DFT results

InMo2N3 (space group P-6m2); r2SCAN; E_form -0.5 eV per atom
Cu2ZrTiO6 (space group C2/c); r2SCAN; E_form -2.3 eV per atom
monoclinic Lu5Cu3O12 (space group Pc); r2SCAN+U; E_form -2.7 eV per atom
hexagonal K7Nb4Se12 (space group P-62m); r2SCAN+rVV10; E_form -1.1 eV per atom